Task: estimate the TM result for GaAsS4 in I-4 (remark: doubtful).
Answer: directional harmonic mean hole mass ⟨1/m_h*⟩⁻¹ 0.589 m₀

Task: estimate the DFT-PBEsol result for Pd3Nb2O8 in P-1 (remark: doubtful).
Answer: directional harmonic mean hole mass ⟨1/m_h*⟩⁻¹ 1.852 m₀

Task: estimate the MS-B86bl result for Be4IrAl in F-43m.
Answer: directional harmonic mean hole mass ⟨1/m_h*⟩⁻¹ 0.272 m₀

Task: estimate the TASK result for Mg2Zn3Se3Te2 in Cm (remark: doubtful).
Answer: directional harmonic mean hole mass ⟨1/m_h*⟩⁻¹ 0.444 m₀